formula, method, remark, acceptor level [eV]
"crystal of Cu₂O grown at anion share 0.65 and a temperature of 600 °C, with lithium doping of 10^17 per cm³", HSE06 with PBEsol spin-orbit and vibrational shifts, -, 0.145
"crystal of GaN with magnesium doping of 10^15.2 per cm³, thermally annealed at 850 °C following 950 °C growth at anion share 1 under hydrogen at 10^0 bar", HSE (33% exact exchange), "hydrogen from H2 or its compound with the anion, whichever gives it the lower chemical potential", 0.461